formula	case	method	remark	mean ICOHP of the intact back bonds to Co before the modification (surface Si bonded to 3 N of the added atoms) [eV]	mean ICOHP of the intact back bonds to Co after the modification (surface Si bonded to 3 N of the added atoms) [eV]
N/CoSi2(111) (Si-Co-Si trilayer termination) at 12.8 N nm⁻², from the clean surface	lateral cell area of 1.10 nm²	r2SCAN+rVV10	a rebuilt layer, which a real surface needn't reach; from a provisional projection	-2.23	-2.74